{"formula": "Si(100)-2×1 with the dangling bond of every dimer atom saturated by one Br", "case": "etch step F2(g) → F (on a further Br) + F (on the site's neighbour Br), with the surface's Si-Br parted (the first reaction of F2 near the Si-Si back bond of (*Si)2SiBr2; once the site has reacted with 1 Br2), 1.18 nm² surface cell", "xc": "HSE06-D3(BJ)//r²SCAN+rVV10", "remark": "includes the strain of a crowded layer; its k-points omit Γ, so the gap may be too wide; one ligand starts as a bridge to another atom", "calculated E_gap (thin slab, incl. surface states, before reaction) [eV]": 1.85, "highest occupied orbital energy of the initial slab on the absolute vacuum scale [eV]": -6.13, "lowest unoccupied level of the slab relative to the vacuum level before reaction [eV]": -4.28, "calculated electronic gap of the thin slab model with surface-bound products, counting surface states [eV]": 1.98}